Computed values

DFT-PBEsol run on TlSrBr3 (R3c) finished: directionally averaged hole effective mass (harmonic mean) = 1.745 m0, Voigt–Reuss–Hill shear modulus = 4.97 GPa, E_VRH = 13.76 GPa, C11 = 29.83 GPa, C12 = 20.97 GPa, C13 = 16.37 GPa
PET-OMAD-S (machine-learned potential) run on NaGaSe2 (R-3m) finished: atomic volume = 21.4 Å³/atom
vdW-DF3-opt2 run on BeZn2S3 (Imm2) finished: min. optical phonon freq. at Γ (imag. as negative) = 95.45 1/cm
DFT (r2SCAN) run on Na2ScAsS4 (P2/m), on the lattice of Na2ScSbS4 (remark: without LO-TO splitting) finished: highest optical phonon frequency at Γ = 300 1/cm